[WC] PbO2 [Pnma], Re substituting for Pb, 1 in 8: density of states within about 0.4 eV of the Fermi level = 0.102 states/eV per atom
[PET-MAD-S 1.6 (machine-learned potential)] Ca₅Ba₄Se₃Te₆ [C2, monoclinic]: volume = 35 Å³ per atom